Computed values

| crystal | symmetry | system | functional | remark | result |
|---|---|---|---|---|---|
| CaCl2 | - | 2D sheet, -1.5% uniaxial strain in its plane, at right angles to a shortest lattice vector | SevenNet-l3i5 (machine-learned potential) | - | elastic strain energy 0.834 meV per atom; in-plane uniaxial stress (+ tensile, − compressive) -0.367 N/m |
| tetragonal Pb2NbTiO6 | P4/mmm | +1.2% biaxial strain in the (110) plane | LDA | - | elastic strain energy 2.820 meV per atom; average of the two in-plane principal stresses (tension taken as positive) 3.349 GPa |
| Mo3TlTe3 | P63/m | -2.4% uniaxial strain along [0001], other dimensions held | PBEsol | - | elastic strain energy 9.719 meV per atom; uniaxial stress (+ tensile, − compressive) -5.128 GPa |
| rhombohedral Li2HCl | R-3m | +3% uniaxial strain along [1-100] | MACE-MPA-0 (machine-learned potential) | - | elastic strain energy 0.590 meV per atom; uniaxial stress (+ tensile, − compressive) 0.346 GPa |
| tetragonal PtSi4 | P4/nbm | -3% uniaxial strain along [100] | MACE-MPA-0 (machine-learned potential) | - | elastic strain energy 6.120 meV per atom; uniaxial stress (+ tensile, − compressive) -4.052 GPa |
| orthorhombic Nb2MnSi6 | C222 | +1% biaxial strain in the (001) plane | MACE-MPA-0 (machine-learned potential) | - | elastic strain energy 2.565 meV per atom; average of the two in-plane principal stresses (tension taken as positive) 2.890 GPa |
| W2S3Se | - | sheet, +0.75% biaxial strain in its plane | GFN1-xTB (tight binding) | - | elastic strain energy 1.406 meV per atom; average in-plane stress (tensile positive) 0.982 N/m |
| rhombohedral BaTiO3 | R3m | -1.6% biaxial strain in the (0001) plane | rigid-ion Morse (force field) | doubtful | elastic strain energy 8.130 meV per atom; average of the two in-plane principal stresses (tension taken as positive) -6.525 GPa |
| trigonal Sn2GeSe3 | P-3m1 | -2.25% biaxial strain in the (0001) plane | PBE | - | elastic strain energy 7.221 meV per atom; average of the two in-plane principal stresses (tension taken as positive) -1.958 GPa |
| Ca2HgSb | Fm-3m | +3% biaxial strain in the (111) plane | LDA | doubtful | elastic strain energy 12.21 meV per atom |
| hexagonal Hf5ZrN6 | P-6m2 | -3% biaxial strain in the (0001) plane | r2SCAN | doubtful | elastic strain energy 46.24 meV per atom |
| Sc2AlGaSiO8 | Cm | +2% biaxial strain in the (010) plane | PET-MAD-S 1.6 (machine-learned potential) | - | elastic strain energy 9.044 meV per atom; average of the two in-plane principal stresses (tension taken as positive) 6.734 GPa |
| rhombohedral InAlPAs | R3m | -2% biaxial strain in the (10-10) plane | PBEsol | - | elastic strain energy 8.119 meV per atom; average of the two in-plane principal stresses (tension taken as positive) -2.726 GPa |
| trigonal InGaAlN3 | P3m1 | +2.4% uniaxial strain along [0001], other dimensions held | MACE-MPA-0 (machine-learned potential) | - | elastic strain energy 7.448 meV per atom; uniaxial stress (+ tensile, − compressive) 7.528 GPa |
| orthorhombic TiNbMo2 | Imm2 | +1.6% biaxial strain in the (001) plane | PET-OMat-S (machine-learned potential) | - | elastic strain energy 5.941 meV per atom; average of the two in-plane principal stresses (tension taken as positive) 3.373 GPa |
| hexagonal In2GaAlO6 | P-6m2 | -3% biaxial strain in the (0001) plane | LDA | - | elastic strain energy 25.46 meV per atom; average of the two in-plane principal stresses (tension taken as positive) -13.03 GPa |
| tetragonal Ti2Co3Al3 | P-4m2 | +1.5% biaxial strain in the (001) plane | PET-OMat-S (machine-learned potential) | - | elastic strain energy 3.175 meV per atom; average of the two in-plane principal stresses (tension taken as positive) 2.450 GPa |
| β-BiI | - | +2% uniaxial strain along [100] | LDA | - | elastic strain energy 0.699 meV per atom; uniaxial stress (+ tensile, − compressive) 0.286 GPa |
| Pd4SiGe3 | I4mm | -2.4% uniaxial strain along [100], other dimensions held | MACE-MPA-0 (machine-learned potential) | - | elastic strain energy 5.141 meV per atom; uniaxial stress (+ tensile, − compressive) -4.615 GPa |
| rhombohedral GeSi2N4 | R3m | +1.5% uniaxial strain along [0001] | PET-OMat-S (machine-learned potential) | - | elastic strain energy 3.796 meV per atom; uniaxial stress (+ tensile, − compressive) 9.009 GPa |
| tetragonal ordered ZnSe0.5Te0.5 | P-4m2 | -0.5% biaxial strain in the (100) plane | RPBE | - | elastic strain energy 0.547 meV per atom; average of the two in-plane principal stresses (tension taken as positive) -0.456 GPa |
| WMoS4 | R3m | +3% uniaxial strain along [1-100], other dimensions held | MACE-MPA-0+D3(BJ) (machine-learned potential) | - | elastic strain energy 13.24 meV per atom; uniaxial stress (+ tensile, − compressive) 7.751 GPa |
| rhombohedral ordered Ge0.1Si0.9 | R3m | +0.8% uniaxial strain along [0001] | PBEsol | - | elastic strain energy 0.727 meV per atom; uniaxial stress (+ tensile, − compressive) 1.418 GPa |
| trigonal W2MoO9 | P-3m1 | +1.2% biaxial strain in the (11-20) plane | PET-OMat-S (machine-learned potential) | - | elastic strain energy 5.109 meV per atom; average of the two in-plane principal stresses (tension taken as positive) 4.551 GPa |